First-principles data

At the transition-state theory on r2SCAN+rVV10 level, the reaction O-[C3H9Si]* + MoF6 → O-MoF5* + [C3H9Si]F at a full inhibitor layer of (dimethylamino)trimethylsilane (bound by SiMe3(NMe2) + H* → SiC3H9* + C2H7N; 2.8 per nm²) on a-SiO2 slab with 4.1 surface OH per nm² (at a gas pressure of 10 Pa, in a 1.45 nm² simulation cell) (remark: not checked against measurements; one patch of a glass that a learned potential made; the slab has a lower form; with estimated vibrations) shows a Arrhenius activation energy of the reaction from the adsorbed state (400 °C) of 1.72 eV, a log10 of the prefactor of the reaction from the adsorbed state in s⁻¹ (400 °C) of 12.4, a log10 of the rate constant of the reaction from the adsorbed state in s⁻¹ (400 °C) of -0.5, a log10 of the reverse rate constant in s⁻¹ (400 °C) of -0.9 and a log10 of the reaction probability per collision (400 °C) of -14.2. At the transition-state theory on rev-vdW-DF2//r2SCAN+rVV10 level, the reaction N-H* + SiMe3(OMe) → N-SiMe3* + MeOH (SiMe3(OMe) = methoxytrimethylsilane) on amorphous Si3N4 with 4.3 NH2 and 4.3 NH per nm² (1.16 nm² cell, gas at 10 Pa) (remark: this method missed its lab check on sticking probabilities; a higher saddle may lie on the way; its edge-sharing tetrahedra may be unusually reactive; one patch of a glass that a learned potential made; the slab has a lower form) shows a Arrhenius activation energy of the reaction from the adsorbed state (250 °C) of 1.25 eV, a log10 of the rate constant of the reaction from the adsorbed state in s⁻¹ (250 °C) of -1.7, a log10 of the reverse rate constant in s⁻¹ (250 °C) of 4.3 and a log10 of the reaction probability per collision (250 °C) of -14.1. According to transition-state theory on r2SCAN+rVV10, the reaction C5H7O2* + NH3 → Hacac + NH2* at a full inhibitor layer of acetylacetone (enol) (bound by Hacac → C5H7O2* + ½ H2; 2.7 per nm²) on clean W(110) (at a gas pressure of 10 Pa, in a 1.48 nm² simulation cell) (remark: this method missed its lab check on layers' densities and losses) has a Arrhenius activation energy of the reaction from the adsorbed state (250 °C) of 0.80 eV, a log10 of the prefactor of the reaction from the adsorbed state in s⁻¹ (250 °C) of 12.8, a log10 of the rate constant of the reaction from the adsorbed state in s⁻¹ (250 °C) of 5.1, a log10 of the reverse rate constant in s⁻¹ (250 °C) of 10.5, a Arrhenius activation energy of desorption of the gaseous product (250 °C) of 1.77 eV and a log10 of the prefactor of desorption of the gaseous product in s⁻¹ (250 °C) of 20.1. According to transition-state theory on ωB97M-V//r2SCAN+rVV10, the reaction O-H* + GaMe3 → O-GaMe2* + CH4 (GaMe3 = trimethylgallium) at a full inhibitor layer of aniline (bound by aniline + OH* → C6H6N* + H2O; 4.5 per nm²) on a-Al2O3 slab with 7.2 surface OH per nm² (at a gas pressure of 10 Pa, in a 1.11 nm² simulation cell) (remark: not checked against measurements; one patch of a glass that a learned potential made; the slab has a lower form; with estimated vibrations) has a Arrhenius activation energy of the reaction from the adsorbed state (250 °C) of 1.26 eV, a log10 of the rate constant of the reaction from the adsorbed state in s⁻¹ (250 °C) of -3.6, a log10 of the reverse rate constant in s⁻¹ (250 °C) of 0.7 and a log10 of the reaction probability per collision (250 °C) of -16.4. At the transition-state theory on rev-vdW-DF2//r2SCAN+rVV10 level, the reaction RuCp2 → C10H9Ru* + H* (by C-H scission; RuCp2 = bis(cyclopentadienyl)ruthenium) at a full inhibitor layer of 3-hexyne (bound by hexyne → C6H9* + ½ H2; 3.2 per nm²) on clean Ru(0001) (at a gas pressure of 10 Pa, in a 1.57 nm² simulation cell) (remark: not checked against measurements; a higher saddle may lie on the way; the inhibitors move aside, over an unknown barrier; with estimated vibrations) shows a Arrhenius activation energy of the reaction from the adsorbed state (250 °C) of 2.86 eV, a log10 of the rate constant of the reaction from the adsorbed state in s⁻¹ (250 °C) of -15.5, a log10 of the reverse rate constant in s⁻¹ (250 °C) of 6.0 and a log10 of the reaction probability per collision (250 °C) of -27.4. According to transition-state theory on r2SCAN+rVV10, the reaction WF6 → WF5* + F* at a full inhibitor layer of aniline (bound by aniline → C6H6N* + ½ H2; 4.5 per nm²), less one molecule per cell, on bare TiN(100) slab (at a gas pressure of 10 Pa, in a 1.78 nm² simulation cell) (remark: not checked against measurements; from a constrained structure, not a true saddle; the adsorbed precursor is ionized, so this holds only at about one per cell; the rate leaves out the wait in a deeper state, so may be far too fast; the top may be a constrained point on the way into the layer; with estimated vibrations) has a Arrhenius activation energy of the reaction from the adsorbed state (400 °C) of 0.27 eV, a log10 of the prefactor of the reaction from the adsorbed state in s⁻¹ (400 °C) of 12.2 and a log10 of the rate constant of the reaction from the adsorbed state in s⁻¹ (400 °C) of 10.2. According to transition-state theory on ωB97M-V//r2SCAN+rVV10, the reaction O-H* + MoO2Cl2 → O-MoO2Cl* + HCl at a full inhibitor layer of trimethoxy(propyl)silane (bound by Si(nPr)(OMe)3 + H* → SiC5H13O2* + CH4O; 1.6 per nm²) on amorphous Ta2O5 with 4.7 OH per nm² (1.27 nm² cell, gas at 10 Pa) (remark: not checked against measurements; one patch of a glass that a learned potential made; the slab has a lower form; with estimated vibrations) has a Arrhenius activation energy of the reaction from the adsorbed state (400 °C) of 0.68 eV, a log10 of the rate constant of the reaction from the adsorbed state in s⁻¹ (400 °C) of 8.1, a log10 of the reverse rate constant in s⁻¹ (400 °C) of 10.0 and a log10 of the reaction probability per collision (400 °C) of -3.0. At the transition-state theory on ωB97M-V//r2SCAN+rVV10 level, the reaction C4H12NOSi* + H2O → C4H13NOSi + OH* at a full inhibitor layer of bis(dimethylamino)dimethylsilane (bound by SiMe2(NMe2)2 + H* → SiC4H12N* + C2H7N; 2.3 per nm²) on hydroxylated monoclinic ZrO2(-111) with 4.5 bridging OH nm⁻² (at a gas pressure of 10 Pa, in a 1.33 nm² simulation cell) (remark: r2SCAN+rVV10 missed its lab check on layers' densities and losses; a higher saddle may lie on the way) shows a Arrhenius activation energy of the reaction from the adsorbed state (250 °C) of 1.60 eV, a log10 of the rate constant of the reaction from the adsorbed state in s⁻¹ (250 °C) of -2.7, a log10 of the reverse rate constant in s⁻¹ (250 °C) of 3.2 and a log10 of the reaction probability per collision (250 °C) of -10.1. At the transition-state theory on HSE06-D3(BJ)//r2SCAN+rVV10 level, the reaction OH* + EtSH → SEt* + H2O (EtSH = ethanethiol) on a-HfO2 slab with 6.7 surface OH per nm² (at a gas pressure of 10 Pa, in a 1.19 nm² simulation cell) (remark: r2SCAN+rVV10 missed its lab check on sticking probabilities; an approximate top, which may be no true saddle; one patch of a glass that a learned potential made) shows a Arrhenius activation energy of the reaction from the adsorbed state (250 °C) of 0.34 eV, a log10 of the rate constant of the reaction from the adsorbed state in s⁻¹ (250 °C) of 8.9, a log10 of the reverse rate constant in s⁻¹ (250 °C) of 10.6 and a log10 of the reaction probability per collision (250 °C) of -0.4. At the transition-state theory on r2SCAN+rVV10 level, the reaction Si-H* + HfCp2Cl2 → Si-Cl* + HfH(C5H5)2Cl (HfCp2Cl2 = dichlorobis(cyclopentadienyl)hafnium) on Si(100) (2×1) reconstructed surface with every dimer atom capped by one H (at a gas pressure of 10 Pa, in a 1.18 nm² simulation cell) (remark: this method missed its lab check on sticking probabilities) shows a Arrhenius activation energy of the reaction from the adsorbed state (250 °C) of 1.33 eV, a log10 of the prefactor of the reaction from the adsorbed state in s⁻¹ (250 °C) of 12.1, a log10 of the rate constant of the reaction from the adsorbed state in s⁻¹ (250 °C) of -0.7, a log10 of the reverse rate constant in s⁻¹ (250 °C) of 7.2 and a log10 of the reaction probability per collision (250 °C) of -13.9. At the transition-state theory on optB88-vdW//r2SCAN+rVV10 level, the reaction MoO2Br2 → MoO2Br* + Br* (with one of the surface's OH pulled off it and onto the Mo) on model native oxide of Cu: Cu2O(100), bridging OH coverage 5.6 per nm² (at a gas pressure of 10 Pa, in a 1.43 nm² simulation cell) (remark: r2SCAN+rVV10 missed its lab check on sticking probabilities; an electron probably moves on adsorption; its electronic state is in doubt) shows a Arrhenius activation energy of the reaction from the adsorbed state (250 °C) of 0.33 eV, a log10 of the rate constant of the reaction from the adsorbed state in s⁻¹ (250 °C) of 9.7 and a log10 of the forward rate per site in s⁻¹, ignoring the reverse reaction (250 °C) of 4.1. According to transition-state theory on optB88-vdW//r2SCAN+rVV10, the reaction MoO2Cl2 → MoO2Cl* + Cl* at a full inhibitor layer of acetylacetone (enol) (bound by Hacac → C5H7O2* + ½ H2; 2.4 per nm²), less one molecule per cell, on bare Pt(111) (1.67 nm² cell, gas at 10 Pa) (remark: not checked against measurements; with estimated vibrations) has a Arrhenius activation energy of the reaction from the adsorbed state (400 °C) of 0.15 eV, a log10 of the rate constant of the reaction from the adsorbed state in s⁻¹ (400 °C) of 12.1, a log10 of the reverse rate constant in s⁻¹ (400 °C) of 12.0 and a log10 of the forward rate per site in s⁻¹, ignoring the reverse reaction (400 °C) of 4.2. According to transition-state theory on r2SCAN+rVV10, the reaction [C5H7O2]* + Hf(NMe2)4 → NMe2* + [C5H7O2]Hf(NMe2)3* (Hf(NMe2)4 = tetrakis(dimethylamido)hafnium) at a full inhibitor layer of acetylacetone (enol) (bound by Hacac → C5H7O2* + ½ H2; 2.7 per nm²) on clean Cu(111) (at a gas pressure of 10 Pa, in a 1.48 nm² simulation cell) (remark: not checked against measurements; an unconfirmed saddle; includes a rearrangement of the surface; with estimated vibrations) has a Arrhenius activation energy of the reaction from the adsorbed state (250 °C) of 0.70 eV, a log10 of the prefactor of the reaction from the adsorbed state in s⁻¹ (250 °C) of 13.1, a log10 of the rate constant of the reaction from the adsorbed state in s⁻¹ (250 °C) of 6.3 and a log10 of the forward rate per site in s⁻¹, ignoring the reverse reaction (250 °C) of -1.7.